Calculated properties

* BiSbSeTe2 (space group R3m, no. 160), sheet, 1L: PBE+D3 electron affinity 4.33 eV
* Al2Ni (space group Immm, no. 71), (001) surface, slab thickness = 4.0 Å: PBE work function 4.15 eV
* AlGa2P3 (space group Imm2, no. 44), (100) surface, slab thickness = 3.9 Å: PBE calculated smallest direct gap 2.254 eV
* BiCu2Sn (space group P-6m2, no. 187), (11-20) surface, slab thickness = 4.2 Å: PBE+D3 work function 4.41 eV
* β-Mn2V2O7 (space group C2/m), In substituting for Mn, 1 in 6: PBE lattice constant a 6.381 Å, lattice constant b 8.860 Å, lattice constant c 5.087 Å, mean distance from the doped site to its 6 nearest neighbours 2.199 Å, change in volume per atom 1.404 %
* Zr2Rh2BiSb (space group R3m), (11-20) surface, 9.0 Å film: revPBE electron affinity 3.62 eV
* Co4Ge2PtRu2Si2 (space group P3m1, no. 156): PBEsol volume 12.9 Å³/atom
* aurostibite (AuSb2), Li on the Au site, 1 out of 8: LDA density of states within about 0.4 eV of the Fermi level 0.388 states/eV per atom